Simulation summary

MnRh2Si (space group Fm-3m) | r2SCAN | maximum local magnetic moment 3.82 Bohr magnetons | μ_0M 1.11 T | absolute value of the spin polarization at E_F 88 % | energetic preference for ferromagnetism over the lowest-lying alternative ordering 97 meV per magnetic atom
Ti3Y2B2 (space group P2/c) | r2SCAN | maximum local magnetic moment 0.99 Bohr magnetons | μ_0M 0.01 T | absolute value of the spin polarization at E_F 7 %
Co2Ni2SeS7 (space group P1) | r2SCAN | maximum local magnetic moment 1.25 Bohr magnetons | energetic preference for ferromagnetism over the lowest-lying alternative ordering -28 meV per magnetic atom
Y3B2 (space group Pmma) | r2SCAN | maximum local magnetic moment 0.34 Bohr magnetons | μ_0M 0.00 T | absolute value of the spin polarization at E_F 0.00 % | energetic preference for ferromagnetism over the lowest-lying alternative ordering -11 meV per magnetic atom